## amorphous indium-zinc oxide (1:1 In:Zn), Zn atom (bonded to 3 O and 1 H; to 4 O without the defect; 1.89 Å from the defect) at an O vacancy holding one H (charge +1; as H on metal; the missing O was bonded to 2 In and 1 Zn; nearest metals Zn at 1.9 Å, In at 1.9 Å, In at 2.1 Å, Zn at 3.4 Å and Zn at 3.5 Å)
HSE06 on r2SCAN geometries results
remark: such values missed their lab check; a learned potential made the glass
electric quadrupole interaction constant C_Q(⁶⁷Zn): 35.8 MHz

## single gas-phase pair of neutral Rb and Cs atoms, lowest electronic state found, spin-unrestricted
scalar-relativistic MP2 results
remark: unlike r2SCAN's
net unpaired electron count at an internuclear distance of 0.6 Å: 4
net unpaired electron count at an internuclear distance of 1.3 Å: 2
net unpaired electron count at an internuclear distance of 1.5 Å: 0.00

## amorphous In-Ga-Zn-O (In:Ga:Zn = 5:1:6), O atom (of a hydroxyl; neighbours Zn at 2.03 Å (which has 4 O), In at 2.16 Å (5 O); H at 1.018 Å; 1.02 Å from the defect) at interstitial H (charge -1; as a hydroxyl; nearest metals Zn at 2.3 Å, In at 2.6 Å, In at 2.8 Å, Zn at 2.9 Å and In at 2.9 Å)
LAK ΔSCF on r2SCAN geometries results
remark: a learned potential made the glass; it may ionize in a larger cell; metals trap two of the electrons, and in HSE06 such forms are almost never as stable as charge +1; without the cell's charged background, about 0.2 eV higher per unit of positive charge
O 1s chemical shift in binding energy, referenced to the average of all O sites in the defect-free film: 0.92 eV

## the reaction AlCpI2* → AlI2* + (Cp)* on Al/Rh-terminated RhAl(110)
harmonic transition-state theory on RPBE//rev-vdW-DF2 results
remark: a pose with a barely broken bond is lower; close to its periodic image, so may depend on the cell's size; the barrier may be far too high, as the path may not begin at the reactant's lowest pose; only an estimate, as no saddle converged
log10 of the reverse reaction rate per site in s⁻¹ at unit coverages and 300 °C: 0.4